DFT results

With transition-state theory on r2SCAN+rVV10 with PBEsol's prefactor, we obtain for a single Zr adatom at a close-packed step of Rh(100) (remark: this method missed its lab check on barriers; the program warned about an electronic state; the slab's magnetism may be an artefact) a per-path rate constant for adatom hopping on the terrace at 25 °C of 0.081 s⁻¹, a per-path rate constant for adatom hopping on the terrace at 100 °C of 40 s⁻¹, a per-path rate constant for adatom hopping on the terrace at 250 °C of 48000 s⁻¹ and a per-path rate constant for adatom hopping on the terrace at 400 °C of 2.4e+06 s⁻¹. Calculations on antipolar orthorhombic (Pbca) HfO2 with N on 1.56% of the anion sites and F on 1.56% of the anion sites (fully relaxed Hf32O62NF supercell) with r2SCAN+rVV10 (remark: not checked against measurements) yield a smallest pseudocubic lattice constant of 4.997 Å, an intermediate pseudocubic lattice parameter of 5.056 Å and a longest edge of the pseudocubic cell of 5.219 Å.